LaMgAg2 (Fm-3m, no. 225) was studied in DFT (r2SCAN), where its absorption cross section per particle volume (C_abs/V) for a small sphere immersed in water, 400 to 700 nm equals 29 μm²/μm³ and its absorption cross section per particle volume (C_abs/V) for a small sphere immersed in water, 700 to 1350 nm equals 6.7 μm²/μm³.
La2IrPt3Ga4 (P-4m2) was studied in DFT (r2SCAN), where its electronic density of states N(EF) with SO coupling equals 0.57 per eV per atom.
Within DFT (r2SCAN), La5Mg4Zn4 (I4/m, no. 87) is found to have a shear modulus of elasticity of 18.1 GPa, a Young's modulus (Y) of 47.4 GPa, a Poisson's ratio σ of 0.31, a mass density of 5.10 g/cc, a K of 42.1 GPa and an A^U of 1.8.
CaCo2In9 (P6/mmm) was studied in DFT (r2SCAN), where its computed band gap equals 0.00 eV.